{"compound": "amorphous SiO2 surface with an OH density of 4.1 nm⁻²", "system": "reaction O-H* + MoF6 → O-MoF5* + HF at a full inhibitor layer of bis(dimethylamino)dimethylsilane (bound by SiMe2(NMe2)2 + H* → SiC4H12N* + C2H7N; 2.1 per nm²), 1.45 nm² surface unit cell", "method": "HSE06-D3(BJ)//r2SCAN+rVV10", "remark": "not checked against measurements; its electronic state is in doubt; one patch of a glass that a learned potential made; the slab has a lower form", "transition-state energy (relative to the separated reactants) [eV]": 1.04, "activation barrier (from the adsorbed state) [eV]": 1.55, "reaction energy (from the separated reactants to the separated products) [eV]": 0.28}
{"compound": "bare W(110) surface", "system": "reaction [Cl]* + Hf(NMe2)4 → NMe2* + [Cl]Hf(NMe2)3 (Hf(NMe2)4 = tetrakis(dimethylamido)hafnium) at a full inhibitor layer of chlorotrimethylsilane (bound by SiMe3Cl → SiC3H9* + Cl*; 2.0 per nm²), 1.48 nm² surface unit cell", "method": "r2SCAN+rVV10", "remark": "not checked against measurements; from a constrained structure, not a true saddle", "transition-state energy (relative to the separated reactants) [eV]": 0.34, "activation barrier (from the adsorbed state) [eV]": 1.29}